DFT results

crystal & space group & system & method & remark & result \\
\hline
cubic Dy2O3 & - & interstitial fluorine atom, dopant-favourable growth limit, μ_F − μ_F(elemental) = -3.54 eV & r2SCAN with HSE06 band edges & a lower state may be missing; the guest's 4f shell is frozen; not checked against measurements & ΔEf(q = +1) with the Fermi energy at the VBM 1.64 eV; midgap formation energy -0.11 eV \\
beta-Si3N4 & P63/m & C on Si's site next to a vacancy of N, on the N site with 3 Si neighbours at a mean 1.73 Å, net spin 1 μB at charge 0 and 0 μB at charge -1, in a metastable form at charge -1 & DD-r2SCAN & such barriers missed their lab check, and real ones can be far lower & non-radiative hole-capture barrier by Marcus theory, starting from charge state -1 1.91 eV \\
h-BN & P63/mmc, No. 194 & boron antisite on the nitrogen site complexed with a boron antisite on the nitrogen site, at the measured lattice, charge -2, atom: B with 4 B at 1.58 to 1.90 Å, part of the defect & r2SCAN & - & ground-state Bader charge of B 0.58 e; Δq_Bader(B) relative to the pristine bulk -1.64 e \\
NiAl & Pm-3m, No. 221 & vacancy-assisted iridium migration, substitutional on the Ni site, paired with V_Ni & r2SCAN & - & μ(Ir) at the transition state 0 μB; defect relaxation volume in the saddle-point configuration 4.9 Å³; nearest iridium-aluminum distance at the transition state 2.44 Å; nearest iridium-nickel distance at the transition state 2.51 Å \\
polar orthorhombic (Pca21) HfO2 with La on 3.12% of the cation sites and H on 1.56% of the anion sites & - & stress-free, one quasi-random Hf31LaO63H cell, uniform polarization reversal with the polar and spacer layers swapping roles & r2SCAN+rVV10 & - & mean anion displacement relative to the cations 0.564 Å; effective charge of an anion over its travel -1.93 e \\
HN(CH3)2* dissociating to N(CH3)2* + H* on Al/Cu-terminated η2-CuAl(001) (b < c < a) & - & - & harmonic transition-state theory on optB88-vdW//rev-vdW-DF2 & the same calculation in rev-vdW-DF2 missed its lab check on barriers & log10 k_fwd (s⁻¹) at 200 °C 5.7; log10 k_fwd (s⁻¹) at 300 °C 7.0; log10 k_fwd (s⁻¹) at 400 °C 8.0; 300 °C reverse rate constant per site at unit coverages, log10(k/s⁻¹) 5.0; reactive sticking coefficient at 300 °C (log10) 0.0 \\
uncovered (-111) face of HfO2 in the monoclinic phase & - & one impact of a neutral 25 eV N atom, 0° incidence, aim 0.1 Å from the highest Hf atom, line of flight 1.69 Å from O at 0 Å and 0.10 Å from Hf at −0.9 Å relative to the top, T_slab = 0 K, at F_max on the projectile & r2SCAN+rVV10 on r2SCAN geometries & not checked against measurements; one trajectory, not a mean & E_pot relative to the resting slab plus the isolated projectile 22.91 eV \\
P substituting for Co at the Σ3 (112)[1-10] symmetric tilt grain boundary in fluorite CoSi2 & - & one solute atom per 1.04 nm² & PBEsol & not checked against measurements; a lower, rearranged form isn't counted; the fracture surfaces are metastable & change in ideal work of separation per segregant atom, Rice-Wang thermodynamic model, segregant at its most favourable site on either fracture surface (negative if embrittling) -1.97 eV \\
ordered Ga0.25Al0.75P & P-43m, No. 215 & cobalt incorporated on the gallium sublattice, alloy with an ordered atomic arrangement & HSE06 & less sure for a partly filled d or f shell; this method missed its lab check & (0/-) defect level above the top of the valence band 0.32 eV; (0/-) defect level below the bottom of the conduction band 1.98 eV \\
β-Ga2O3 & - & beryllium incorporated on the gallium sublattice complexed with carbon incorporated on the oxygen sublattice, ground-state structure at each charge state q & DD-r2SCAN & the pair may not be bound; not checked against measurements & defect relaxation volume in charge state -1 at EF = E_VBM -0.6 Å³; defect relaxation volume in charge state -1 at EF = E_CBM -7.8 Å³; rate of change of the formation energy with equibiaxial tensile strain in (001), charge -1, Fermi level at the top of the valence band -173 meV/%; linear coefficient of E_f(ε) for uniaxial stress in the [100] direction, ε > 0 in tension, charge state -1, εF at the VBM -88 meV/% \\
a Ga vacancy near the interface of SiO2 on the polar faces of Al0.25Ga0.75N & - & 3.2 Å into the Al0.25Ga0.75N from interface 1, the metal face, (0001), of Al0.25Ga0.75N against SiO2, at a site bonded to 4 N & HISS & one site in one model; the same calculation in HSE06 missed its lab check & thermodynamic charge-state transition energy (0/-1) from the valence band top of Al0.25Ga0.75N 2.03 eV; thermodynamic charge-state transition energy (-1/-2) from the valence band top of Al0.25Ga0.75N 2.44 eV \\
interstitial F at the Σ3 (112)[1-10] symmetric tilt grain boundary in L12 Al3Sc & - & areal solute density 1.22 atoms/nm² & r2SCAN + Landauer transport & this method missed its lab check on pure metals' clean boundaries; may not be converged & solute-induced increase in specific grain boundary resistance -0.030 fΩ m²; ASR (area-specific resistance) 1.75 fΩ m²; average reflection probability R 49.5 %; ballistic Landauer conductance per unit area 0.2833 ×10¹⁵ S/m² \\
complex of Cl with a Ge dangling bond (three Ge neighbors) in the vicinity of the Ge(001)/GeO2 interface & - & d_int = 1.4 Å (in Ge, from interface #2) & r2SCAN & one site in one model; the site was built around H, so may be tight; a lower structure may be missing; not checked against measurements & chlorine binding energy (positive when bound, relative to the free atom) for a charge-conserving reaction at q = 0 2.34 eV; binding energy relative to an isolated Cl atom with the Fermi level at the Ge valence band maximum (positive = bound) 2.26 eV; binding energy referenced to a single Cl atom in vacuum (Fermi level midway between the Ge VBM and CBM, positive for exothermic binding) 2.13 eV; binding energy relative to an isolated Cl atom with the Fermi level at the Ge conduction band minimum (positive = bound) 2.00 eV \\
amorphous-phase Hf2Si2O5N2 & - & reaction Si-O + HCl → Si-Cl + H-O of one molecule with one Si-O bond, at the bond with the lowest TS energy found & r2SCAN on r2SCAN+rVV10 geometries & barely checked against measurements; a learned potential made the glass; probably about 0.2 eV too low, to judge by coupled cluster on molecules; the search is unsure in glasses with a metal; the molecule may have easier ways to react; the attacked bond doesn't fully break; a higher saddle may lie on the way; includes the molecule's move from another atom, where it may react more easily & activation energy relative to the molecule's lowest-energy state next to the bond 0.39 eV \\
(110)-oriented silicon in which every top surface atom carries one H atom & - & etch step (*Si)(*SiH)2SiF + HF(g) + H2O(g) → (*Si)(*SiH)SiF2 + *SiH2 + H2O(g) (HF breaking the Si-Si chain bond, with H2O as the proton's relay), A_cell = 1.25 nm² & transition-state theory on r2SCAN+rVV10 & this method missed its lab check on barriers; a lower path may exist & base-10 logarithm of the first-order rate constant in s⁻¹ for reaction of the adsorbed reactant at 25 °C -16.5; base-10 logarithm of the first-order rate constant in s⁻¹ for reaction of the adsorbed reactant at 250 °C -4.7; base-10 logarithm of the first-order rate constant in s⁻¹ for reaction of the adsorbed reactant at 600 °C 1.6 \\
ZnSe & F-43m & cleavage on the (111) plane, cut between atomic planes 2.45 Å apart, with Zn outermost on one side and Se on the other & r2SCAN & - & broken-bond density 7.2 per nm²; elastic stiffness C′_33 (x′_3 along the plane normal) 120 GPa \\